Simulation summary

According to r²SCAN+rVV10//rev-vdW-DF2, the reaction Ni(tmeda)Cl2* → Ni(CH3N(CH3)CH2CHN(CH3)CH3)Cl2* + H* on Ni/Si-terminated NiSi(010) (axes b < a < c) (tmeda: tetramethylethylenediamine) (remark: this method puts whole depositions too far uphill; may be bound too weakly, as this method favours another spin) has a ΔE of reaction with adsorbates at infinite separation of -0.44 eV.

At the RPBE//rev-vdW-DF2 level, Al-terminated θ-CuAl$_{2}$(001) precovered with 2.2 dmap per nm², with AlH(CH$_{3}$)$_{2}$ adsorbed (1.83 nm² cell, dmap: 1-dimethylamino-2-propoxide) (remark: the same calculation in rev-vdW-DF2 missed its lab check on clean surfaces; the layer rearranges into a higher form than its reference, and a lower one may exist; the clean surface's cell may differ in width; it binds differently on the clean surface) shows a ΔΔE_ads vs. clean surface (positive = weaker binding) of 0.48 eV.

According to r²SCAN with a full core hole, the mean spectrum of 8 random O atoms in a-In–Ga–Zn–O with cation ratio In:Ga:Zn = 1:1:4 (defect-free, quenched sample 5, 1 eV broadening, energy scale calibrated to ZnO's measured peak) (remark: not checked against measurements; a learned potential made the glass) has a height of the only peak in the O K-edge absorption cross-section of 0.94 Mb.

According to harmonic transition-state theory on r²SCAN+rVV10//rev-vdW-DF2, the reaction Al(CH3)3Cl* + Rh(CO)2* → Al(CH3)2Cl* + Rh(CH3)(CO)2* on Rh(100) (remark: the same calculation in rev-vdW-DF2 missed its lab check on barriers; the path may rise further; a lower minimum lies just before the saddle; only an estimate, as no saddle converged; further bonds break past the saddle) has a log₁₀(k$_{1}$/s⁻¹), forward step, per site with θ = 1 for each adsorbed reactant, T = 200 °C of 9.5, a log₁₀(k$_{1}$/s⁻¹), forward step, per site with θ = 1 for each adsorbed reactant, T = 300 °C of 9.9 and a log₁₀(k$_{1}$/s⁻¹), forward step, per site with θ = 1 for each adsorbed reactant, T = 400 °C of 10.2.

At the PBEsol level, Be-doped polar orthorhombic ZrO$_{2}$ (Pca2₁) with Be on 3.12% of cation sites and charge-compensating vacancies on 1.56% of O sites ((001) film at +2% biaxial strain, one quasi-random Zr31BeO63 cell, uniform polarization reversal with the polar and spacer layers swapping roles) (remark: the same calculation in r2SCAN+rVV10 missed its lab check; real films switch at far lower fields) shows a theoretical intrinsic coercivity from the steepest slope of the polarization-reversal path, forward of 42.2 MV/cm and an intrinsic coercive field from the maximum slope of the switching path, backward of 23.2 MV/cm.

According to r2SCAN, a Zn atom (bonded to 5 O at 2.00 to 2.25 Å) in a-In–Ga–Zn–O with cation ratio In:Ga:Zn = 2:1:3 (defect-free, quenched sample 6) (remark: such values missed their lab check; a learned potential made the glass) has a ⁶⁷Zn NMR quadrupolar coupling parameter C_Q of 18.3 MHz and a quadrupole asymmetry parameter η of 0.48.

At the ωB97X-D3(BJ) level, gaseous Ir(NH2)2Cl3 shows a permanent electric dipole moment (μ) of 3.81 D.

At the HSE06 level, Sb on Ge's site next to a vacancy of Ge in diamond-cubic Ge (Fd-3m) (at the measured lattice, charge 0, spin 1/2, about Cs symmetry, nucleus: Ge with 4 Ge at 2.45 to 2.49 Å, 5.98 Å from the atom with the most spin, mean of 2 alike) shows a net spin within the atom's Voronoi cell of 0.019 electrons, an atomic s spin population ρ$_{s}$ (PAW sphere) of 0.004 electrons and an atomic p spin population ρ$_{p}$ (PAW sphere) of 0.009 electrons.

According to HSE06-D3(BJ) on r²SCAN+rVV10 geometries, monolayer GaSe-type AlS on a polar monolayer of α-In2Se3-type Ga2S3 (1×1 on 1×1 cells, the polar layer strained to fit, the polar layer's dipole away from GaSe-type AlS, which lies on its sixfold side) (remark: not checked against measurements) has an electric potential of the vacuum above relative to the vacuum below of -1.672 V.

According to r²SCAN+rVV10, lithium and scandium co-doped ZnO, hexagonal BN-like polymorph with planarity enforced, 16.7% and 16.7% of cation sites respectively (stress-free, one quasi-random Zn32Li8Sc8O48 cell) has a V/N$_{cation}$ of 22.67 Å^3 and a c/a of 1.272.

According to HSE06 on r²SCAN geometries, an O vacancy with one H 4.1 Å away (charge 0; as H on metal; the missing O was bonded to 2 In and 1 Zn; the metals nearest to the vacant site are In at 1.8 Å, In at 1.9 Å, Zn at 2.2 Å, Zn at 2.5 Å and In at 3.5 Å) in low-density amorphous InGaZnO$_{4}$ (5.24 g/cm³) (remark: not checked against measurements; a learned potential made the glass; this form is never the stable one in HSE06) has a standard deviation of the full EPR spectrum due to In, Ga and H hyperfine splittings of 297.2 mT, a residual In, Ga and H hyperfine-induced ESR width without the dominant nucleus (SD of the full spectrum about its centre) of 65.4 mT and a spin participation number divided by the number of atoms in the cell (N ≈ 170) of 0.047.

At the r²SCAN with half a core hole level, an O atom (of a hydroxyl; neighbours Zn at 2.08 Å (which has 5 O), In at 2.23 Å (6 O), In at 2.28 Å (7 O); H at 0.973 Å; 0.97 Å from the defect) at interstitial H (charge +1; as a hydroxyl; nearest metals Zn at 2.5 Å, In at 2.7 Å, Zn at 2.7 Å, In at 2.8 Å and Ga at 3.1 Å) in a-In–Ga–Zn–O with cation ratio In:Ga:Zn = 2:3:1 (1 eV broadening, energy scale calibrated to ZnO's measured peak) (remark: such values missed their lab check; a learned potential made the glass; includes a lasting rearrangement of the glass) shows an oxygen K-edge XAS onset (0.25 Mb cross-section threshold) of 533.13 eV, an intensity-weighted mean energy of the O K-edge absorption (528–548 eV) of 539.87 eV, an O K-edge XANES peak energy (peak 1 of 2) of 534.1 eV and an O K-edge absorption peak energy (2nd of 2 peaks) of 539.2 eV.

At the HSE06 (partly with r²SCAN force constants) + T-matrix and Boltzmann transport level, a Co-on-In substitution in bixbyite diindium trioxide (S6-symmetric In site, charge +1, 1 unpaired electron, no free-carrier scattering, 1e20 defects/cm³) (remark: the same calculation in r2SCAN missed its lab check on dopants that give free carriers; the defect's scattering is probably a little low; leaves out scattering by the defect's spin or reorientation; the change in the bonds probably reaches beyond the atoms calculated) shows an average rate of phonon scattering by defects at 0.5 THz of 0.012 ns⁻¹, an average rate of phonon scattering by defects at 1 THz of 0.18 ns⁻¹, an average rate of phonon scattering by defects at 1.5 THz of 0.88 ns⁻¹, an average rate of phonon scattering by defects at 2 THz of 3.0 ns⁻¹, an average rate of phonon scattering by defects at 3 THz of 27 ns⁻¹ and an average rate of phonon scattering by defects at 4 THz of 50 ns⁻¹.

At the DD-RSH-CAM level, a Pt-on-Cd substitution in wurtzite cadmium(II) selenide shows a 0–0 transition energy for electron capture starting from charge state +1 of 1.39 eV, a relaxation energy for electron capture in charge state +1 of 0.34 eV, a mean energy of the phonons coupled to electron capture by a center of charge +1 of 18 meV, a lower limit on the Huang–Rhys factor for electron capture by a center of charge +1 of 18.8, a classical energy barrier to non-radiative electron capture by the defect in charge state +1 of 0.82 eV and a PL peak position for radiative electron capture by the +1 charge state of 1.05 eV.

At the binary-encounter-Bethe (BEB) theory on G0W0 levels//ωB97X-D3(BJ) level, gaseous AlMe3(PMe3) (name: trimethyl(trimethylphosphine)aluminium) (remark: not checked against measurements) shows a Maxwellian electron-impact ionization rate coefficient at T$_{e}$ = 2 eV of 8.7e-16 m³/s, a Maxwellian electron-impact ionization rate coefficient at T$_{e}$ = 3 eV of 6.6e-15 m³/s, a Maxwellian electron-impact ionization rate coefficient at T$_{e}$ = 5 eV of 4.1e-14 m³/s and a Maxwellian electron-impact ionization rate coefficient at T$_{e}$ = 10 eV of 2e-13 m³/s.

According to r²SCAN with HSE06 band edges, a Ba-on-Y substitution in YAG (yttrium aluminium garnet) (remark: a further charge may be stable; this method missed its lab check) has a maximum stable charge state of 0.00 e and a minimum stable charge state of -1 e.

At the HSE06 ΔSCF on r²SCAN+rVV10 geometries level, a C atom (in C5H2F6O2; bonded to 3 F and C; one of 2 alike) of reacted hexafluoroacetylacetone (enol) (inserted into a surface Si-Si bond) on dimerized Si(100) (2×1) fully covered by OH/H pairs, one per dimer, with the OH groups in line along one side of the row (coverage 0.85 per nm²) (remark: not checked against measurements; the surface is metastable, as it has a lower form; other products may be lower; less sure, as electrons probably drifted into a level that the hole pulls down) shows a core-level C 1s binding-energy shift relative to C bonded to 3 F and C in gaseous Hhfac, a mean over 2 such atoms of -2.61 eV.

At the r²SCAN with HSE06 band edges level, Bi on Li's site in ferroelectric LiTaO3 (R3c) (remark: a further charge may be stable) shows a maximum stable charge state of 4 e and a minimum stable charge state of 2 e.

According to DD-r²SCAN, P on Si's site next to P on Si's site in Si2N2O (Cmc21) (in its lowest form at each charge) (remark: not checked against measurements) has a minimum eigenvalue of the elastic dipole tensor P(q = -2), electron chemical potential at the VBM (positive for a defect that expands the host) of 6.1 eV, an elastic dipole tensor, middle principal component, q = -2, E$_{F}$ at VBM, positive if the defect expands the lattice of 12.2 eV and a largest principal elastic dipole component, q = -2, Fermi level referenced to and set at the VBM (positive sign for lattice dilation) of 14.4 eV.

According to rev-vdW-DF2, the decomposition of chemisorbed or physisorbed SiClF$_{3}$ to surface-bound SiClF$_{2}$ and F on Co/Si-terminated CoSi$_{2}$(110) (remark: DFT didn't follow the whole path) has a length of the breaking Si-F bond in the transition state of 1.76 Å, a rigid-slab imaginary frequency at the first-order saddle point, given as a positive number of 50 cm⁻¹, a net charge on the adsorbate at the saddle point (Bader partitioning) of -0.64 e and a ΔE$_{ZPE}$‡ for the forward reaction of -0.05 eV.

According to r²SCAN+rVV10, the reaction O-TaCl2(OH)2* + H2O → O-TaCl(OH)3* + HCl (co-reactant's ligand exchange; following O-H* + TaCl5 → O-TaCl4* + HCl and then O-TaCl4* + H2O → O-TaCl3(OH)* + HCl and then O-TaCl3(OH)* + H2O → O-TaCl2(OH)2* + HCl; the grafted Ta is bonded to one O and one OH of the surface) on (101)-oriented alpha-cristobalite SiO$_{2}$ with a silanol number of 4.9 OH/nm2 (all single silanols) (1.63 nm² cell) has an E$_{HOMO}$ − E$_{vac}$ of the slab before the reaction step of -7.83 eV, a slab LUMO energy relative to vacuum before the reaction step of -3.48 eV, an E$_{HOMO}$ − E$_{vac}$ of the slab after the reaction step with any gaseous product removed of -7.63 eV and an E$_{LUMO}$ − E$_{vac}$ of the slab after reaction, with any gaseous byproduct removed of -2.91 eV.

At the ωB97X-D3(BJ) level, the gas-phase conversion of B(CH$_{3}$)$_{3}$ to BBr(CH$_{3}$)$_{2}$ via protonolysis by HBr with release of CH$_{4}$ shows a new B–Br bond length in the first product of 1.94 Å, a Mayer bond index for the B-Br bond formed in the first product of 1.27, a charge on B in the first product from Hirshfeld population analysis of 0.18 e, a r_H–C (new bond in product 2) of 1.10 Å and a Mayer bond order of the new H-C bond in the second product of 1.00.

According to RPBE on rescaled r²SCAN geometries, one additional Ar atom incorporated in an amorphous MoN matrix (mean over cells, without zero-point energy) (remark: not checked against measurements; the glass itself settled at a site, which makes this unsure; a saddle's energy may be too low, if the glass itself settled; a most stable site has a host atom moved to another place, and a lower one may have been missed; leaves out a cell with no converged saddle; for H in metallic glasses such barriers are mostly above the measured ones; a learned potential made the glass) has a diffusion activation energy E$_{D}$ of 4.66 eV.

At the rev-vdW-DF2 level, the reaction Ti(N(CH3)2)3(Cp)* → Ti(cyclo[CCHCHCHCH])(N(CH3)2)3* + H* on Si/Ti-terminated C54-TiSi2(131) (axes a < b < c) (remark: the barrier may be too low, as DFT didn't follow the whole path) shows a length of the breaking C-H bond in the transition state of 1.55 Å, a rigid-slab imaginary frequency at the first-order saddle point, given as a positive number of 489 cm⁻¹, a net charge on the adsorbate at the saddle point (Bader partitioning) of -0.81 e and a ΔE$_{ZPE}$‡ for the forward reaction of -0.12 eV.

According to ωB97M-V/SMD//B3LYP-D4, the oxidation of the Ge–H bond in the Ge cluster model GeH(GeH$_{3}$)$_{2}$-H by Cl$_{2}$ in aqueous solution (3 further explicit waters, etchant at 1 mol/L, one-step oxidation) (remark: this method missed its lab check; no saddle was found, so a constrained structure stands in for it) has a Gibbs energy of the transition state relative to the separated reactants (Ge-Cl forms, H-O forms, Ge-H breaks, Cl-Cl breaks and H transfer, 25 °C) of 23.7 kJ/mol.

According to r2SCAN, VN (Fm-3m) (in shear on (110) along [1-10], other stresses relaxed) (remark: in r2SCAN the structure is unstable, or nearly so, even before it's strained; run without spin, though a magnetic state lies lower at the highest stress) has an ε$_{⊥}$ (normal to the slip plane) at shear strain γ = 21% of 6.4 %, an ε$_{⊥}$ (normal to the slip plane) at shear strain γ = 24.5% of 8.5 % and an ε$_{⊥}$ (normal to the slip plane) at shear strain γ = 28% of 10.9 %.

At the r2SCAN level, an In atom (bonded to 6 O; 3.15 Å from the defect) at an O vacancy holding one H (charge -1; as H on metal; the missing O was bonded to 2 In and 1 Ga; nearest metals Ga at 1.5 Å, In at 2.0 Å, In at 2.6 Å, In at 3.2 Å and Ga at 3.2 Å) in amorphous indium gallium oxide with an atomic In:Ga ratio of 2:1 (remark: such values missed their lab check, which had only other elements; a learned potential made the glass; it may ionize in a larger cell; metals trap two of the electrons, and in HSE06 such forms are almost never as stable as charge +1) shows a ¹¹⁵In quadrupolar coupling constant C_Q of 264 MHz and a quadrupole asymmetry parameter η of 0.47.

According to r2SCAN, an additional hafnium atom in the amorphous Ti$_{47}$N$_{33}$O$_{20}$ matrix (relaxed from the largest voids, mean over sites) (remark: a learned potential made the glass) has a Bader charge of Hf at rest of 2.15 e, a Hf Bader volume at the local minimum of 12.0 Å^3, a local magnetic moment of Hf in the relaxed position of 0 μ_B and a nearest-neighbor distance of Hf in the relaxed structure of 2.06 Å.

According to r²SCAN molecular dynamics, the recoil ejection of WF2 from the surface of initially bare W(110), then modified (added F: 4.7 per nm²) (kick along the outward normal to the group WF2 as a whole with ligands that it shared with its neighbours, which has 10 W-W and 3 F-W bonds to the surface and whose W lies 1.52 Å below the highest atom, 0.85 nm² cell at 0 K) (remark: not checked against measurements) has an estimated residual outward kinetic energy of WF$_{2}$ after escape, for a recoil energy of 11.98 eV of 0.24 eV and an estimated residual outward kinetic energy of WF$_{2}$ after escape, for a recoil energy of 18.51 eV of 6.84 eV.

According to HISS, a Ge dangling bond (back-bonds to two Ge and one Si) near the interface of SiO$_{2}$ on strain-relaxed Si$_{0.25}$Ge$_{0.75}$(001) (0.5 Å into the Si0.25Ge0.75 from interface 2, total charge 0, reaction: Ge-H + H2O → Ge-OH + H2) (remark: one path at one site in one model; the products have a lower arrangement; not checked against measurements) has an energy of the final state with respect to the neutral passivated site alone and a free H$_{2}$O molecule of 0.99 eV.

At the ωB97M-V/SMD//B3LYP-D4 level, the reaction Si(SiH$_{3}$)F$_{2}$-SiH$_{3}$ + H2O (Si-Si cleavage, aqueous, Si cluster model) (6 further explicit waters, in pure water, associative path) (remark: this method missed its lab check) shows a G$_{rel}$ of the reactant complex (RC) at 25 °C, with the infinitely separated reactants set to zero of 20.1 kJ mol⁻¹, a free energy of TS1 (Si–O formation with H transfer) relative to the isolated reactants at 25 °C of 37.1 kJ mol⁻¹, a ΔG of the first intermediate (adduct) vs. separated reactants at 25 °C of 17.2 kJ mol⁻¹, a ΔG(TS2, Si–Si cleavage) vs. separated reactants at 25 °C of 66.1 kJ mol⁻¹, a Gibbs free energy of the second intermediate (bond cleaved, new group on the central atom) relative to the separated reactants at 25 °C of 61.8 kJ mol⁻¹ and a ΔG(separated reactants → product complex) at 25 °C of -100.8 kJ mol⁻¹.

According to optB88-vdW//rev-vdW-DF2, the reaction Mo((CH3)3CN)2(N(CH3)2)2* → Mo((CH3)3CN)(N(CH3)2)2* + (CH3)3CN* on Mo/Si-terminated tetragonal MoSi2(110) (remark: this method puts whole depositions too far uphill) has a ΔE of reaction with adsorbates at infinite separation of -1.78 eV.